We ran AM05 on LaHg2 (P6/mmm) and found that its mean density of states in a window of roughly ±0.2 eV centred on EF is 0.761 states/eV per atom and its mean Fermi speed is 5.084 10⁵ m/s.
When InPGe (P63/mmc, hexagonal) is calculated with GGA-PBEsol (remark: doubtful), the mean density of states in a window of roughly ±0.2 eV centred on EF is 0.483 states/eV per atom.
We ran GGA-PBEsol on In2Zr3La3C2 (P-4m2, tetragonal) and found that its mean density of states in a window of roughly ±0.2 eV centred on EF is 0.534 states/eV per atom.
We ran GGA-PBE on WTaSe4 (P-6m2, hexagonal) and found that its mean density of states in a window of roughly ±0.2 eV centred on EF is 0.428 states/eV per atom.
When ordered W0.5Mo0.5N (Pmm2, orthorhombic) (uniaxial strain ∥ [001]: -3.6%, transverse dimensions constant) is calculated with GGA-PBE, the mean density of states in a window of roughly ±0.2 eV centred on EF is 0.489 states/eV per atom and the mean Fermi speed is 5.756 10⁵ m/s.
When a freestanding sheet of Zr2SnTeS2Se3 is calculated with GGA-PBEsol, the mean density of states in a window of roughly ±0.2 eV centred on EF is 0.199 states/eV per atom.
We ran DFT-LDA on PtIrMn3Mo3 (Pm, monoclinic) ((001) in-plane biaxial strain of +4.5%) and found that its mean density of states in a window of roughly ±0.2 eV centred on EF is 1.171 states/eV per atom, its energy relative to the unstrained structure is 76.82 meV atom⁻¹ and its mean biaxial stress (tension positive) is 19.73 GPa.
We ran DFT-LDA on PtTiS2Se2 (P-3m1, trigonal) (remark: doubtful) and found that its mean density of states in a window of roughly ±0.2 eV centred on EF is 0.298 states/eV per atom.
We ran GGA-PBE on ordered W0.25Mo0.75 (Cmmm, orthorhombic) and found that its mean density of states in a window of roughly ±0.2 eV centred on EF is 0.598 states/eV per atom and its mean Fermi speed is 7.174 10⁵ m/s.
We ran r²SCAN on AlPtZrHf (F-43m, cubic) (cell parameters taken from HfZrNiAl) and found that its mean density of states in a window of roughly ±0.2 eV centred on EF is 1.392 states/eV per atom and its mean Fermi speed is 2.593 10⁵ m/s.
When Sn2Cd3Pt3 (Pm, monoclinic) ((001) in-plane biaxial strain of -1%) is calculated with GGA-PBEsol, the mean density of states in a window of roughly ±0.2 eV centred on EF is 0.324 states/eV per atom and the mean biaxial stress (tension positive) is -1.015 GPa.
We ran DFT-LDA on CoPd (P-6m2) (+2.4% uniaxial strain along [11-20]) and found that its mean density of states in a window of roughly ±0.2 eV centred on EF is 1.076 states/eV per atom, its mean Fermi speed is 3.154 10⁵ m/s, its spin polarization near the Fermi level is -73.69 % and its maximum local spin moment is 1.893 Bohr magnetons. In the lab, unstrained CoPd (phase not stated) shows an ordered moment of 2 μB (for Co, neutron diffraction).
We ran GGA-PBEsol on ordered Ta0.75Nb0.25C (Pmm2, orthorhombic) (ε_[001] = +0.5%, uniaxial) and found that its mean density of states in a window of roughly ±0.2 eV centred on EF is 0.854 states/eV per atom.
We ran r²SCAN on Li2Br3 (R-3c, rhombohedral) and found that its mean density of states in a window of roughly ±0.2 eV centred on EF is 1.009 states/eV per atom.
We ran r²SCAN on Ti2ZrN3 (Immm, orthorhombic) (ε_[010] = -3%, uniaxial) and found that its mean density of states in a window of roughly ±0.2 eV centred on EF is 0.398 states/eV per atom.
When W2NbCN2 (P-6m2, hexagonal) (-2.4% (0001) biaxial strain, out-of-plane dimension fixed) is calculated with GGA-PBEsol, the mean density of states in a window of roughly ±0.2 eV centred on EF is 0.275 states/eV per atom, the energy relative to the unstrained structure is 36.26 meV atom⁻¹ and the mean biaxial stress (tension positive) is -24.55 GPa.
We ran GGA-PBE on GaCe3 (Pm-3m, cubic) (cell parameters taken from Ce3Al) and found that its mean density of states in a window of roughly ±0.2 eV centred on EF is 2.874 states/eV per atom, its mean Fermi speed is 1.488 10⁵ m/s, its spin polarization near the Fermi level is 22.41 % and its maximum local spin moment is 0.394 Bohr magnetons.
When ordered Ga0.5Al0.5Sb (C2/m, monoclinic) is calculated with SCAN (remark: doubtful: the k-mesh, or the interpolation on it, may be too coarse), the mean density of states in a window of roughly ±0.2 eV centred on EF is 0.339 states/eV per atom and the mean Fermi speed is 9.943 10⁵ m/s.
We ran revTPSS on Zn2LiAu (Fm-3m, cubic) and found that its mean density of states in a window of roughly ±0.2 eV centred on EF is 0.243 states/eV per atom and its mean Fermi speed is 12.99 10⁵ m/s.
When Pd2PtIrSi4 (Pm, monoclinic) is calculated with GGA-PBE, the mean density of states in a window of roughly ±0.2 eV centred on EF is 0.236 states/eV per atom.
When Hg2CuRu (P4/mmm, tetragonal) (cell parameters taken from CoCuHg2) is calculated with BLYP, the mean density of states in a window of roughly ±0.2 eV centred on EF is 0.776 states/eV per atom, the mean Fermi speed is 3.803 10⁵ m/s, the spin polarization near the Fermi level is -33.11 % and the maximum local spin moment is 0.624 Bohr magnetons.
We ran r²SCAN on SnPtLa (F-43m, cubic) (cell parameters taken from ThPtSn) and found that its mean density of states in a window of roughly ±0.2 eV centred on EF is 1.840 states/eV per atom and its mean Fermi speed is 1.777 10⁵ m/s.
When CoSi (P63/mmc) is calculated with RPBE, the mean density of states in a window of roughly ±0.2 eV centred on EF is 0.832 states/eV per atom.
When ordered Ta0.5Nb0.5Al3 (C2/m, monoclinic) (at a pressure of 8 GPa) is calculated with GGA-PBE, the mean density of states in a window of roughly ±0.2 eV centred on EF is 0.125 states/eV per atom.